DFT results

PbTcO3 [P31c]
functional: r2SCAN
compression modulus: 84 GPa

FeSi-type rhodium monosilicide, (201) slab
functional: r2SCAN
surface formation energy: 1.7 J/m^2

Hf3GeO8 [P-43m]
functional: HSE06
calculated band-gap energy: 6.1 eV

Ti2ZnSb3 [P-4m2], (001) slab, slab: large
functional: the study of adsorption in BEEF-vdW (on RPBE's structures)
BEEF-vdW ensemble uncertainty in the H adsorption energy: 0.20 eV
BEEF-vdW ensemble spread in ΔE_ads(CH3): 0.13 eV
BEEF-vdW ensemble spread of the difference between the H* and CH3* binding energies: 0.12 eV

Cr3Si5B [C2]
functional: r2SCAN
compression modulus: 222 GPa

KCuPtS3 [Cmcm]
functional: r2SCAN
mass density: 5.30 g/cc
energy above the lowest-energy combination of other phases: 103 meV per atom
E_coh: 3.82 eV/atom
N(EF): 0.34 per eV per atom

WO3 (tungstic oxide) [I-42d], (310) slab
functional: r2SCAN
surface formation energy: 0.6 J/m^2

Rb4Sc15S21 [Cm]
functional: r2SCAN
compression modulus: 44 GPa